Calculated properties

## Co(CH<sub>3</sub>N(CH<sub>2</sub>)CH<sub>2</sub>CH<sub>2</sub>N(CH<sub>3</sub>)CH<sub>3</sub>) adsorbate on the CoAl(110) slab with a terminating layer of Al and Co
rev-vdW-DF2 results
shortest bond from adsorbate Co to surface Co: 2.28 Å
shortest bond from adsorbate Co to surface Al: 2.40 Å
shortest bond from adsorbate C to surface Co: 2.09 Å
shortest bond from adsorbate C to surface Al: 2.44 Å
shortest bond from adsorbate H to surface Co: 1.77 Å
C-H bond length within the adsorbate: 1.17 Å

## amorphous SiO2 with 4.1 OH per nm², reaction O-H* + (O)2Hf(C5H5)(NMe2)* → (O)3Hf(C5H5)* + HNMe2 (later ligand exchange; following O-H* + HfCp(NMe2)3 → O-Hf(C5H5)(NMe2)2* + HNMe2 and then O-H* + O-Hf(C5H5)(NMe2)2* → (O)2Hf(C5H5)(NMe2)* + HNMe2; the grafted Hf is bonded to two O of the surface), 1.45 nm² cell
RPBE//r2SCAN+rVV10 results
remark: r2SCAN+rVV10 missed its lab check on barriers; a lower path may exist; may be largely strain; one patch of a glass that a learned potential made
activation barrier: 3.57 eV
reverse barrier (from the adsorbed products): 3.95 eV

## the gas-phase dissociation WCl5(NHMe2)⁻ → WCl5⁻ + HNMe2
ωB97M-V//ωB97X-D3(BJ) results
remark: not checked against measurements
dissociation energy at 0 K: 1.16 eV

## zinc monoxide, S–H defect pair (S<sub>O</sub>–H<sub>i</sub>), charge +1, atom: O with 1 H at 0.98 Å and 3 Zn at 2.03 to 2.07 Å, 1.0 Å from the defect
DFT (r2SCAN) results
Bader charge of O (ground state): -1.30 e
change in the Bader charge of O (from the perfect crystal): -0.03 e